DFT results

- Ag2AuSn2 (space group P3m1), at 3 GPa: HSE (remark: doubtful: the cells may differ in a second way, such as a distortion that only some of them made, so their differences needn't come from the stated change) N(E) within ~0.2 eV of E_F 0.322 states/eV per atom
- Ag2GeTe2S (space group Cmc21), at 2 gigapascals: PET-OMat-S+D3(BJ) (machine-learned potential) volume 25.9 Å³/atom